{"compound": "(10-10)-oriented RhPt surface", "space_group": "R-3m", "system": "3.9 Å thin film", "method": "r2SCAN", "work function Φ [eV]": 5.28}